Task: estimate the r2SCAN result for the (001) surface of Cu2HgGeSe3S in Cm (ending in half a plane of Cu over 2 Se and, on the other side, ending in half a plane of Cu over Se).
Answer: mean surface energy 0.32 J/m² and mean tensile surface stress averaged over directions 0.1 N/m

Q: What does r2SCAN+rVV10 give for PbSe6Br2 in C2/m?
A: The layer electron affinity is 4.34 eV, the layer thickness between outermost nuclei is 4.15 Å, the layer spacing in the crystal is 6.73 Å and the shortest contact between layers is 3.61 Å.

Q: What does PBE0 give for a germanium vacancy in argutite (germania) (remark: v_Ge(0) can rearrange into a lower defect; the host may rearrange around v_Ge(0); the host may rearrange around v_Ge(-1); v_Ge can rearrange into a lower defect)?
A: The transition level above valence band (0/-1) is 2.09 eV.

Task: estimate the r2SCAN result for the (101) facet of TlEuMo2O8 in P4/nnc (terminated by half a plane of Tl, with O beneath, from the bulk band edges).
Answer: ionization potential 7.64 eV

Q: What does HSE06 give for europium substituting for lanthanum in orthorhombic lanthanum tantalate (remark: The perfect crystal gains by a distortion that a defect or a carrier set off in another calculation, so it is probably unstable at 0 K, and these numbers are for the undistorted form)?
A: The emission width at 300 K (hole capture at charge -1) is 0.66 eV.

Q: What does r2SCAN give for the (100) facet of U3Fe4Ge4 in Immm (U3Fe4Ge4-terminated, with U3Fe4Ge4 beneath)?
A: The moment within spheres of topmost atoms (Fe) is 2.89 μB and the moment within spheres of topmost atoms (U) is 2.61 μB.

Task: estimate the r2SCAN with HSE06 band edges result for interstitial oxygen in kyanite-type Al2GeO5.
Answer: transition level above valence band (+2/+1) 0.47 eV, transition level below conduction band (+2/+1) 5.56 eV, transition level above valence band (+1/0) 1.50 eV, transition level below conduction band (+1/0) 4.53 eV, transition level above valence band (0/-2) 3.71 eV and transition level below conduction band (0/-2) 2.32 eV

Task: estimate the HSE06 result for the (100) surface of Cs2ReO3Cl3 in Pnma (ending in Cs over O, from the bulk band edges).
Answer: electron affinity 3.28 eV

Q: What does r2SCAN+U+rVV10 give for the (10-1) facet of Mo2NCl7 in P-1 (terminated by half a plane of N, with 2 Cl, 2 Cl, MoCl2, Mo, 2 Cl, Mo, MoCl2, 2 Cl, 2 Cl, 2 N, 2 Cl, 2 Cl, MoCl2 and Mo beneath, from the bulk band edges)?
A: The electron affinity is 6.30 eV.

Q: What does r2SCAN with HSE06 band edges give for Hf on Ge's site in diamond-cubic Ge in Fd-3m (remark: further charges may be stable)?
A: The unpaired electrons (charge 0) is 0.00 and the unpaired electrons (charge -1) is 1.

Task: estimate the HSE06 result for Cl on S's site in HfS2 in R-3m.
Answer: transition level above valence band (+1/0) 1.76 eV and transition level below conduction band (+1/0) 0.02 eV

Q: What does r2SCAN give for a neutral oxygen vacancy in Rb2Os3O5Cl7 in C2/c (4a position, fractional coordinates 0, 0, 0, oxygen-rich environment)?
A: The formation energy is 3.70 eV.